{"formula": "Y2Zn3Sn", "sg": "#25", "xc": "r2SCAN", "width of hyperbolic range [eV]": 0.00, "mean interband ε2 from 800 to 2500 nm": 25}
{"formula": "La8SbP3Te4", "sg": "#166", "xc": "r2SCAN+rVV10", "width of hyperbolic range [eV]": 0.00, "mean interband ε2 from 800 to 2500 nm": 5.8}
{"formula": "Ca2PtGe3", "sg": "P6/mmm", "xc": "r2SCAN", "width of hyperbolic range [eV]": 0.00, "mean interband ε2 from 800 to 2500 nm": 19}
{"formula": "Cu2AuZn2", "sg": "P4/mbm", "xc": "r2SCAN", "width of hyperbolic range [eV]": 0.00, "mean interband ε2 from 800 to 2500 nm": 37}
{"formula": "ordered Mg0.5Zn0.5In7", "sg": "#123", "xc": "r2SCAN", "width of hyperbolic range [eV]": 0.00, "mean interband ε2 from 800 to 2500 nm": 76}
{"formula": "AgGa3Al2", "sg": "#12", "xc": "r2SCAN", "width of hyperbolic range [eV]": 0.00, "mean interband ε2 from 800 to 2500 nm": 115}
{"formula": "Mg4Pd3In8", "sg": "#115", "xc": "r2SCAN", "width of hyperbolic range [eV]": 0.00, "mean interband ε2 from 800 to 2500 nm": 67}
{"formula": "CuAu2Te4", "sg": "C2/m", "xc": "r2SCAN", "width of hyperbolic range [eV]": 0.00, "mean interband ε2 from 800 to 2500 nm": 51}
{"formula": "Hf2CuZn3", "sg": "#25", "xc": "r2SCAN", "width of hyperbolic range [eV]": 0.00, "mean interband ε2 from 800 to 2500 nm": 21}
{"formula": "Y2Ga2Sn", "sg": "Cmmm", "xc": "r2SCAN", "width of hyperbolic range [eV]": 0.00, "mean interband ε2 from 800 to 2500 nm": 34}
{"formula": "Cu3InSe4", "sg": "#121", "xc": "r2SCAN", "width of hyperbolic range [eV]": 0.00, "mean interband ε2 from 800 to 2500 nm": 11}
{"formula": "Ca3ZnGa2", "sg": "#65", "xc": "r2SCAN", "width of hyperbolic range [eV]": 0.00, "mean interband ε2 from 800 to 2500 nm": 12}
{"formula": "Sr4Zn2Ga", "sg": "R-3m", "xc": "r2SCAN", "width of hyperbolic range [eV]": 0.00, "mean interband ε2 from 800 to 2500 nm": 39}
{"formula": "YPd3Ga2", "sg": "#194", "xc": "r2SCAN", "width of hyperbolic range [eV]": 0.00, "mean interband ε2 from 800 to 2500 nm": 35}
{"formula": "Ca2Au6Si3", "sg": "#189", "xc": "r2SCAN", "width of hyperbolic range [eV]": 0.00, "mean interband ε2 from 800 to 2500 nm": 35}
{"formula": "Ca5Au2Zn", "sg": "#140", "xc": "r2SCAN", "width of hyperbolic range [eV]": 0.00, "mean interband ε2 from 800 to 2500 nm": 37}